Task: estimate the r²SCAN+rVV10 result for iPrOH adsorbed on amorphous Si3N4 with 4.3 NH2 and 4.3 NH per nm² (coverage 0.86 per nm², intact) (remark: one small patch, and a learned potential made the glass; the surface is metastable, as it has a lower form).
Answer: min. d(H···N), H-bond with the adsorbed molecule's O-H as the donor 1.92 Å and largest Δr(O–H) upon adsorption 0.026 Å

Q: What does r²SCAN+rVV10 give for SiMe3(NHSiMe3) adsorbed on amorphous SiO2 with 4.1 OH per nm² (coverage 0.69 per nm², intact) (remark: one small patch, and a learned potential made the glass; the surface is metastable, as it has a lower form)?
A: The smallest H-acceptor separation among surface-donated O-H···N hydrogen bonds is 1.70 Å, the largest Δr(Si–N) upon adsorption is 0.043 Å, the largest Δr(Si–C) upon adsorption is -0.011 Å and the largest Δr(N–H) upon adsorption is 0.011 Å.

Q: What does r²SCAN+rVV10 give for CF3COOH adsorbed on TiN(111) with a full monolayer of NH at the next N lattice sites (coverage 1.08 per nm², intact) (remark: an idealized termination)?
A: The min. d(H···N), H-bond with the adsorbed molecule's O-H as the donor is 1.67 Å, the largest Δr(O–H) upon adsorption is 0.063 Å, the largest Δr(C–O) upon adsorption is -0.024 Å and the largest Δr(C–F) upon adsorption is 0.003 Å.

Q: What does r²SCAN+rVV10 give for CF3COOH adsorbed on hydroxylated anatase TiO2(001), with 4.7 terminal OH per nm² (coverage 0.78 per nm², intact) (remark: the real surface's reconstruction is left out)?
A: The shortest H···acceptor distance in an O-H···O hydrogen bond from the adsorbate is 1.49 Å, the largest Δr(O–H) upon adsorption is 0.065 Å, the largest Δr(C–O) upon adsorption is -0.049 Å and the largest Δr(C–F) upon adsorption is -0.003 Å.

Q: What does r²SCAN+rVV10 give for aniline adsorbed on 4H-SiC(0001), with one OH on each top Si atom (coverage 1.02 per nm², intact) (remark: an idealized termination)?
A: The smallest H-acceptor separation among surface-donated O-H···N hydrogen bonds is 1.81 Å and the largest Δr(C–N) upon adsorption is 0.010 Å.